r²SCAN run on CoO2, free-standing 2D crystal, uniaxial strain of +1.6% in the sheet plane, transverse to the shortest primitive vector finished: VBM depth below vacuum = 8.1 eV
MS2 run on P, free-standing 2D crystal finished: VBM depth below vacuum = 5.2 eV
LAK run on Ba3SnO4, free-standing 2D crystal (remark: doubtful) finished: VBM depth below vacuum = 3.7 eV
rSCAN run on ScFeCl6, free-standing 2D crystal, +1% equibiaxial in-plane strain finished: VBM depth below vacuum = 8.0 eV
r2SCAN+rVV10 run on Sn3ZnO4, free-standing 2D crystal, +4.5% equibiaxial in-plane strain (remark: doubtful) finished: VBM depth below vacuum = 5.4 eV
PBEsol+D3 run on Sb2Br2ClI3, free-standing 2D crystal (remark: doubtful) finished: VBM depth below vacuum = 6.1 eV
GGA-PBEsol run on PbHgBr4, free-standing 2D crystal, constrained to the CdHgBr4 lattice finished: VBM depth below vacuum = 6.5 eV
GGA-PBEsol run on PbSe, free-standing 2D crystal finished: VBM depth below vacuum = 4.4 eV
GGA-PBEsol run on BiCl3, free-standing 2D crystal, constrained to the YCl3 lattice finished: VBM depth below vacuum = 7.6 eV
LDA run on SnGeSeTe, free-standing 2D crystal (remark: doubtful) finished: VBM depth below vacuum = 5.1 eV
HSE06@PBE run on ZrSn2S6, free-standing 2D crystal, +0.5% equibiaxial in-plane strain finished: VBM depth below vacuum = 7.3 eV
GGA-PBE run on WMo2S4TeSe, free-standing 2D crystal, +3% equibiaxial in-plane strain (remark: doubtful) finished: VBM depth below vacuum = 5.2 eV
GGA-PBE run on Bi3SbTe6, free-standing 2D crystal, -2.4% uniaxial strain along the shortest lattice vector finished: VBM depth below vacuum = 5.2 eV
HSEsol run on BiSb3Te6, sheet, +1% biaxial strain in its plane finished: VBM depth below vacuum = 5.6 eV
GGA-PBE run on KI, sheet finished: VBM depth below vacuum = 5.8 eV
GGA-PBE run on SnSe2, free-standing 2D crystal finished: VBM depth below vacuum = 6.2 eV
WC run on MoSe2, free-standing 2D crystal finished: VBM depth below vacuum = 5.3 eV
LDA run on SnSSe, free-standing 2D crystal finished: VBM depth below vacuum = 6.3 eV
WC run on ordered MoSe0.5Te1.5, free-standing 2D crystal, -0.5% uniaxial strain along the shortest lattice vector (remark: doubtful) finished: VBM depth below vacuum = 5.1 eV
HSE run on BiSbSe3, free-standing 2D crystal finished: VBM depth below vacuum = 5.9 eV
vdW-DF-cx run on ordered MoS0.5Se1.5, free-standing 2D crystal, -1.5% uniaxial strain along the shortest lattice vector (remark: doubtful) finished: VBM depth below vacuum = 5.4 eV
GGA-PBE run on NiO8Cl2, free-standing 2D crystal finished: VBM depth below vacuum = 7.8 eV
HSE06@PBE run on WMoS2Se2, free-standing 2D crystal, +2.25% equibiaxial in-plane strain finished: VBM depth below vacuum = 5.6 eV
GGA-PBEsol run on CdI2, free-standing 2D crystal finished: VBM depth below vacuum = 6.3 eV